First-principles data

rev-vdW-DF2 run on CH2CHCHC adsorbed on Ni/Si-terminated NiSi(010) (axes b < a < c) finished: shortest bond from adsorbate C to surface Si = 1.88 Å, shortest bond from adsorbate C to surface Ni = 2.23 Å, longest C-C bond length within the adsorbate = 1.47 Å, longest C-H bond length within the adsorbate = 1.10 Å